Ru(C6H6)(chd) adsorbed on Ru(10-15) precovered with 1.2 chd per nm², 1.69 nm² cell, chd: 1,3-cyclohexadiene by r²SCAN+rVV10//rev-vdW-DF2 (remark: the same calculation in rev-vdW-DF2 missed its lab check on clean surfaces; an adsorbate's ring lies on the surface, and has nearly left its metal; an adsorbed state may be short-lived) -> weakening of adsorption relative to the clean surface (positive if weaker) 0.93 eV
the reaction SiH3Cl* → SiH3* + Cl* on Si-terminated tetragonal WSi2(112) precovered with 14.5 Si per nm², 1.24 nm² cell by rev-vdW-DF2 (remark: the search may have missed a lower arrangement of the layer) -> transition-state Si–Cl bond length for the bond being broken 2.29 angstrom, TS imaginary mode frequency with a frozen slab (absolute value) 150 1/cm, Bader charge on the adsorbate in the transition state (net) -0.18 e, E_ZPE(TS) − E_ZPE(IS) -0.02 eV